When vacancy-ordered double perovskite cesium hexachlorohafnate(111) surface (17.8 Å thick film) is calculated with SevenNet-l3i5 (machine-learned potential), the γ_surf is 0.0 J/m².
We ran LDA on PtNiSi2(110) surface in P4mm (9.2 Å thick film) (remark: doubtful: it includes the strain energy of another functional's geometry) and found that its γ_surf is 1.0 J/m².
We ran r²SCAN on the (110) surface of LiPd2Cu in Fm-3m (10.6 Å film) (remark: doubtful: it includes the strain energy of another functional's geometry) and found that its γ_surf is 1.3 J/m².
We ran PBE+rVV10L on ilmenite-type magnesium metagermanate(0001) surface (9.2 Å thick film) (remark: doubtful: it includes the strain energy of another functional's geometry) and found that its γ_surf is 1.2 J/m².
We ran rSCAN on the (001) surface of CdCl2 in Pnnm (7.8 Å film) (remark: doubtful: it includes the strain energy of another functional's geometry) and found that its γ_surf is 0.3 J/m².
We ran GGA-PBE on the (11-20) surface of RhCo in R-3m (5.3 Å film) and found that its γ_surf is 2.2 J/m².
When zinc blende tantalum monocarbide(110) surface (17.0 Å thick film) is calculated with GGA-PBEsol, the γ_surf is 2.5 J/m². When TaC (phase not stated) is measured, the mean surface energy is 1.29 J/m² (1373 K).
We ran GGA-PBE on MnVP2(100) surface in Pmn2_1 (9.2 Å thick film) (remark: doubtful: it includes the strain energy of another functional's geometry) and found that its γ_surf is 2.0 J/m².